Simulation summary

OFR2 run on La-Pt-Ag-Sn compound La2Pt3AgSn4 (P-4m2) finished: density of states within about 0.4 eV of the Fermi level = 0.458 states/eV per atom
HSEsol run on Mg-Sc-Ni compound Mg2Sc3Ni3 (P63/mcm) finished: density of states within about 0.4 eV of the Fermi level = 0.610 states/eV per atom
rMS-RPBEl run on Ga3B5N4As4 (Cm), neutral N vacancy (site 1 of 4), 32-atom cell finished: density of states within about 0.4 eV of the Fermi level = 0.101 states/eV per atom
PBEsol run on titanium iridium germanide TiIrGe (P-6m2) finished: density of states within about 0.4 eV of the Fermi level = 0.631 states/eV per atom
r²SCAN+SOC run on strontium gallium silicide SrGaSi (I41md), substitutional Ba impurity at the Sr site (Ba_Sr), site fraction 1/10 finished: density of states within about 0.4 eV of the Fermi level = 0.402 states/eV per atom
PBEsol run on yttrium manganese boride YMnB4 (Pbam), substitutional Ni impurity at the Mn site (Ni_Mn), site fraction 1/8 finished: density of states within about 0.4 eV of the Fermi level = 0.350 states/eV per atom, spin polarisation near the Fermi level = -5.04 %, net spin moment of the cell = 6.894 μB, largest spin moment on one atom = 1.444 μB
rev-vdW-DF2 run on titanium nickel telluride TiNi2Te3 (P21/m), substitutional Nb impurity at the Ti site (Nb_Ti), site fraction 1/4 finished: density of states within about 0.4 eV of the Fermi level = 0.773 states/eV per atom
BEEF-vdW run on Hf-Zr-Rh compound Hf2ZrRh (P4/mmm) finished: density of states within about 0.4 eV of the Fermi level = 1.005 states/eV per atom
PBEsol run on Ti-Co-Cu compound Ti3Co2Cu3 (P-62m), substitutional Ag impurity at the Cu site (Ag_Cu), site fraction 1/9 finished: density of states within about 0.4 eV of the Fermi level = 0.706 states/eV per atom
HSE06 run on Mo-Fe-Ga compound MoFeGa (P-62m), substitutional Ti impurity at the Mo site (Ti_Mo), site fraction 1/9 finished: density of states within about 0.4 eV of the Fermi level = 0.256 states/eV per atom
OFR2 run on hexagonal WC finished: density of states within about 0.4 eV of the Fermi level = 0.162 states/eV per atom
SOGGA11 run on Heusler MnFe2Si, substitutional Ca impurity at the Mn site (Ca_Mn), site fraction 1/8 finished: density of states within about 0.4 eV of the Fermi level = 0.846 states/eV per atom, spin polarisation near the Fermi level = 64.16 %, net spin moment of the cell = 19 μB, largest spin moment on one atom = 2.630 μB